With r²SCAN+rVV10 shifted to the HSE06 gap, we obtain for K2HfS3 (space group Cmcm) a refractive index at long wavelengths of 2.08, an electronic permittivity of 4.33, a refractive index at 589 nm of 2.20, a birefringence at long wavelengths of 0.135, a birefringence at 589 nm of 0.226 and an onset of direct absorption at 1 per μm of 2.80 eV.

Calculations on triclinic B2CrO6Sn (space group P-1) with r²SCAN+U yield an energy above hull of 82 meV/atom, a density of 4.74 g/cm³ and a formation energy with spin-orbit coupling of -2.298 eV/atom.

Calculations on tetragonal Al2Co2IrMn2Pt (space group P-4m2) with DFT (r2SCAN) yield a sizes of spin moments (with spin-orbit coupling, Mn) of 3.41 μB, a sizes of spin moments (with spin-orbit coupling, Co) of 1.35 μB, a sizes of spin moments (with spin-orbit coupling, Pt) of 0.21 μB and a net spin moment (with spin-orbit coupling) of 9.22 μB per formula unit.

Calculations on Rb4PtO2 (space group R-3m) with r²SCAN+rVV10 yield a mean electron effective mass of 1.40 electron masses.

With DFT (r2SCAN), we obtain for orthorhombic In3La2Sn3 (space group Pmmm) a mean Bader basin volume (La) of 23.4 Å³, a mean Bader basin volume (In) of 27.2 Å³ and a mean Bader basin volume (Sn) of 30.2 Å³.

With DFT (r2SCAN), we obtain for CrCoAl12 (space group Amm2) an electrons per atom (filled shells, Cr 3d) of 5.7, a band centre from the Fermi level (filled shells, Cr 3d) of -1.62 eV, an electrons per atom (filled shells, Co 3d) of 8.1, a band centre from the Fermi level (filled shells, Co 3d) of -2.26 eV, an electrons per atom (filled shells, Al 3p) of 2.1 and a band centre from the Fermi level (filled shells, Al 3p) of -4.38 eV.

Calculations on monoclinic IrSe4W (space group Cm) with r²SCAN+rVV10 yield a hole density of states mass of 2.8 m_e, an effective density of valence states at 300 K of 1.2e+20 per cm³ and a distance to the next valence band of its spin of 0.78 eV.

Calculations on trigonal AmO6Pa2 (space group P-3m1) with DFT (r2SCAN) yield a resistivity times mean free path along worst axis of 62.6 ×10⁻¹⁶ Ω m².

Calculations on LiCu2F5 (space group Cmcm) with r²SCAN shifted to the HSE06 gap yield an onset of direct absorption at 1 per μm of 4.76 eV, a theoretical onset above band gap of 0.06 eV, an onset of direct absorption at 10 per μm of 5.37 eV, a direct absorption at 589 nm of 0.00 per μm and an efficiency of an ideal solar cell 0.5 μm thick by direct absorption of 0.0 %.

With DFT (r2SCAN), we obtain for hexagonal NiYZn4 (space group P-6m2) a colour CIELAB (L*) of 76, a colour CIELAB (a*) of -1, a colour CIELAB (b*) of 4 and a colour CIELAB (C*) of 4.

With DFT (r2SCAN), we obtain for SrY2S4 (space group Pnma) a bulk over shear modulus of 1.86, a longitudinal sound speed of 5.36 km/s, a transverse sound speed of 3.00 km/s, a mean sound speed of 3.34 km/s, a Debye temperature of 341 K and a minimum lattice thermal conductivity of 0.75 W/(m K).

With DFT (r2SCAN), we obtain for Ru5Pt (space group P-62m) a states at Fermi level with spin-orbit coupling of 0.75 per eV per atom and a cohesive energy with spin-orbit coupling of 5.94 eV/atom.